According to GGA-PBEsol, a free-standing 0.68 nm thick (111) film of Pt [Fm-3m] (3 atomic layers, with 7.5 O atoms/nm² adsorbed in an ordered layer on the top face, 300 K, current along [1-21]) (remark: not checked against measurements) has a ballistic conductance per unit width of 8.80 G₀/nm, a G_ballistic/A of 1.01 ×10¹⁵ S/m², a ballistic G/A as a fraction of the bulk value of 0.464, a conductivity relative to bulk at the same constant relaxation time of 0.325 and a ballistic conductance relative to the clean film along the same crystal direction of 0.556.
At the r2SCAN on HSE06 geometries level, B on C's site next to Be on Si's site in 4H-SiC [P63mc] (4H polytype, charge 0, spin 1/2, on the hexagonal site of Si and the quasi-cubic site of C, about Cs symmetry, nucleus: C with 1 Be at 1.82 Å and 3 Si at 1.86 to 1.88 Å, 3.19 Å from the atom with the most spin, mean of 2 alike) (remark: this charge is never the stable one; probably depends on the cell's size; in a test radical the isotropic part was over 25% off the all-electron value) shows an isotropic HFCC for ¹³C of 12.0 MHz and a ¹³C anisotropic hyperfine parameter b (A∥ = a + 2b) of 7.13 MHz.
According to r²SCAN, polar o-Hf0.5Zr0.5O2 with 6.25% of the cations replaced by Ba and 3.12% of the O sites left vacant as compensation ((001) film at 0% biaxial strain, one quasi-random Hf15Zr15Ba2O62 cell) (remark: not checked against measurements) has an a-axis length of 5.313 Å, a b-axis lattice parameter of 5.051 Å and a lattice parameter c of 5.138 Å.
At the r²SCAN level, an In atom (bonded to 6 O; 3.83 Å from the defect) at an O vacancy with one H 4.0 Å away (charge -1; as H on metal; the missing O was bonded to 2 In and 1 Ga; the metals nearest to the vacant site are Zn at 1.7 Å, In at 2.0 Å, In at 2.5 Å, Zn at 3.0 Å and Ga at 3.5 Å) in amorphous InGaZnO4 quenched at 270 K/ps (remark: such values missed their lab check, which had only other elements; a learned potential made the glass; it may ionize in a larger cell; metals trap two of the electrons, and in HSE06 such forms are almost never as stable as charge +1) shows a ¹¹⁵In quadrupolar coupling constant C_Q of 260 MHz and an electric field gradient asymmetry parameter of 0.26.